Computed values

Within r²SCAN, NbV2Si (Ama2, no. 40) is found to have a maximum local moment m_max of 0.37 μ_B, a volume magnetization μ0M of 0.19 T, a magnitude of the spin polarisation of the Fermi-level density of states of 44 % and an energy gain of the FM state over the most stable alternative spin configuration of 4.3 meV per magnetic atom. Within r²SCAN, LuZrCo4 (F-43m, no. 216) is found to have a maximum local moment m_max of 1.35 μ_B, a volume magnetization μ0M of 0.51 T, a magnitude of the spin polarisation of the Fermi-level density of states of 25 % and an energy gain of the FM state over the most stable alternative spin configuration of 40.9 meV per magnetic atom. Pt2AuO6 (Pnnm, no. 58) was studied in r²SCAN, where its maximum local moment m_max equals 0.22 μ_B, its volume magnetization μ0M equals 0.00 T and its energy gain of the FM state over the most stable alternative spin configuration equals -19 meV per magnetic atom. K3BaMn6Ga2As8 (P-3m1, no. 164) was studied in r²SCAN, where its maximum local moment m_max equals 4.03 μ_B, its volume magnetization μ0M equals 0.00 T, its magnitude of the spin polarisation of the Fermi-level density of states equals 0.00 % and its energy gain of the FM state over the most stable alternative spin configuration equals -203 meV per magnetic atom. Ag2Ni3Mn3FePd(AsO4)2(PO4)4 (C2, no. 5) was studied in r²SCAN+U, where its maximum local moment m_max equals 4.27 μ_B, its volume magnetization μ0M equals 0.00 T and its energy gain of the FM state over the most stable alternative spin configuration equals -8 meV per magnetic atom. Within r²SCAN+U, Ag2BiNi2V2O8(AsO4) (Cc) is found to have a maximum local moment m_max of 1.71 μ_B, a volume magnetization μ0M of 0.00 T and an energy gain of the FM state over the most stable alternative spin configuration of -7 meV per magnetic atom. BaLa2MnSeS4 (I4/mcm, no. 140) was studied in r²SCAN, where its maximum local moment m_max equals 4.01 μ_B, its volume magnetization μ0M equals 0.00 T and its energy gain of the FM state over the most stable alternative spin configuration equals -25 meV per magnetic atom. Within r²SCAN, FeMoN2 (P6_3/mmc, no. 194) is found to have a maximum local moment m_max of 3.35 μ_B, a volume magnetization μ0M of 0.00 T, a magnitude of the spin polarisation of the Fermi-level density of states of 0.00 % and an energy gain of the FM state over the most stable alternative spin configuration of -28 meV per magnetic atom.